First-principles data

(101) surface of α-cristobalite SiO2 with a single-silanol density of 4.9 nm⁻², O atom (in C4H11HfO3; bonded to H and Hf; accepting an H bond from O) of the adsorbed product of the step O-Hf(OEt)3* + H2O → O-Hf(OH)(OEt)2* + EtOH (earlier: Hf(OEt)4 monomer binds at O-H and loses OEt as EtOH), coverage 0.61 per nm²; r²SCAN+rVV10 (remark: the product may have lower forms); r(O-H): 0.96 Å; r(O-Hf): 2.03 Å; H···A contact length of the accepted hydrogen bond (D = O): 1.84 Å; height z (z = 0 at the top heavy atom of the adsorbate-free surface): 1.4 Å
non-polar orthorhombic (Pbcn) HfO2 with Al on 12.5% of the cation sites and F on 6.25% of the anion sites, stress-free, one quasi-random Hf28Al4O60F4 cell; GGA-PBEsol (remark: not checked against measurements; a more distorted form of the stress-free polar phase is lower); energy difference from the polar Pca2_1 phase, E − E(Pca2_1): -4.3 meV per formula unit
bare W(110), N atom (in C2H6N; bonded to 2 C, and to 2 W of the surface) of the adsorbed product of the step SiMe3(NMe2) → SiMe3* + NMe2*, coverage 0.88 per nm²; PBEsol ΔSCF on r²SCAN+rVV10 geometries (remark: not checked against measurements; the product may have lower forms); shift in nitrogen 1s binding energy, after adding the work function of the surface without adsorbate, from that of N bonded to 2 C and one Si in N,N-dimethyltrimethylsilylamine vapour: -0.14 eV
vacancy-compensated Sr-doped Pca2₁ HfO2, Sr on 3.12% of cation sites and vacancies on 1.56% of O sites, (001) film at -1% biaxial strain, one quasi-random Hf31SrO63 cell, uniform polarization reversal through the tetragonal structure; HSE06 on r²SCAN+rVV10 geometries (remark: not checked against measurements; the tetragonal structure is distorted); polarization switching barrier: 68.5 meV per formula unit
reaction Co(iPr-amd)2* + H* → Co(iPr-amd)* + HiPr-amd* on Co/Si-terminated CoSi(100), HiPr-amd: N,N'-diisopropylacetamidine, iPr-amd: N,N'-diisopropylacetamidinate; RPBE//rev-vdW-DF2 (remark: close to its periodic image, so may depend on the cell's size; the barrier may be far too high, as the path may not begin at the reactant's lowest pose); E_act vs. separately adsorbed reactants: 1.06 eV
gas-phase reaction AlF2I → AlFI + F; ωB97M-V//PBE0-D3(BJ) (remark: not checked against measurements); molar enthalpy of reaction at 298 K: 635.2 kJ/mol
polar orthorhombic (Pca21) ZrO2 with Yb on 18.8% of the cation sites and compensating vacancies on 4.69% of the O sites, stress-free, one quasi-random Zr26Yb6O61 cell, single domain, axis 1 the long one and 3 along the polarization as counted from fluorite; HSE (remark: not checked against measurements; the polar phase is strongly distorted); elastic constant C44: 64 GPa; elastic constant C55: 59 GPa; elastic constant C66: 67 GPa
free-standing rhombohedral (R3) HfO2(111) slab with 8 cation layers, indexed on a 5.1 × 5.1 × 5.1 Å cell, bare, faces named by its polarization as cut; r²SCAN on r²SCAN+rVV10 geometries (remark: not checked against measurements); E_rel of the parent crystal (reference: bulk monoclinic P21/c): 203.7 meV per cation
bare NiAl(110) surface, etch step NF3(g) → F (on 1 Al) + 2 F (each on 2 Al) + N (on 2 Al and 2 Ni) (NF3 breaking its N-F bond), 0.92 nm² cell; rev-vdW-DF2//r²SCAN+rVV10 (remark: not checked against measurements); ΔE_ads before reaction (negative if bound): -0.11 eV; ΔE_rxn (separated reactants → product): -9.72 eV
Al in Fm-3m, B step (close-packed, with a triangular microfacet) on the (111) surface, unreconstructed, one layer high, from the vicinal (331) surface with terraces 5.7 Å wide; LDA on rescaled PBEsol geometries (remark: rough, as it depends on the slab's thickness; such dipoles came out smaller than the few measured ones); step-induced dipole moment μ per edge repeat (μ > 0 lowers the work function): 0.016 D
amorphous hydrogenated silicon carbide (a-SiC:H) containing 42 at.% hydrogen (Si40C44H60 model), reaction Si-H + H2 → Si-H + H2 of one molecule with one Si-H bond, at one 1.48 Å bond picked as typical, with the attacked Si bonded to H at 1.48, C at 1.84, C at 1.88 and C at 1.95 Å, and the leaving H to 1 Si; r²SCAN on r²SCAN+rVV10 geometries (remark: the same calculation in r2SCAN+rVV10 missed its lab check on reaction energies; the glass is a bond-switching model; an exchange, so it measures only a rearrangement of the glass); net reaction energy (zero at infinitely separated molecule and glass, byproduct evolved as free gas, exothermic negative): 0.00 eV
Pd2Si in P-62m, O bound to the Si vacancy, the lowest of the inequivalent Si sites, O next to 1 Si, host Si displaced off the lattice sites, including the vacancy's formation, O taken from H2O with release of H2, removed Si referred to the pure element; r²SCAN+rVV10 on rescaled r²SCAN geometries (remark: not checked against measurements); E_sol (no ZPE): 3.71 eV; solution energy including r2SCAN zero-point energy: 3.46 eV
diamond cubic Si in Fd-3m, B on Si's site next to N on Si's site, charge -1, C3v symmetry, local vibrational mode: the 2nd highest of 2, 2-fold degenerate; RPBE at r²SCAN's lattice; ω_harm (64-site cell, 1 k-point): 640 cm^-1
SiBCN (amorphous, 8 at% H, model formula Si28B24N54C8H10), reaction Si-C + HF → Si-F + H-C of one molecule with one Si-C bond, at one 1.9 Å bond picked for a low transition state, with the attacked Si bonded to 3 N and 1 C, and the leaving C to 2 B and 2 Si at angles of 91°, 109° and 118° to the bond; PBE0-D3(BJ) on r²SCAN+rVV10 geometries (remark: the glass is a bond-switching model; this glass's gap and easiest reactions may be those of defects; the molecule splits at another bond first; the attacked bond doesn't fully break); calculated Eg (supercell, Γ, product state): 4.32 eV
reaction AlCpCl2* → AlCl2* + (Cp)* on Al/Ir-terminated IrAl(110); optB88-vdW//rev-vdW-DF2 (remark: the same calculation in rev-vdW-DF2 missed its lab check); activation barrier relative to the adsorbed reactant: 0.81 eV; transition-state energy relative to the gas-phase reactant: -2.11 eV
reactant complex of the gas-phase reaction Al(CH3CH(CH3)O)(CH3)2 + Si(OH)(OSiH3)3 → Al(CH3CH(CH3)O)(CH3)(OH) + Si(CH3)(OSiH3)3, singlet; second reactant: a molecular model of a lone silanol; surface modeled: silica; ωB97M-V//ωB97X-D3(BJ) (remark: not checked against measurements); enthalpy minus the summed enthalpies of the isolated reactants, all at 298 K: -99.3 kJ/mol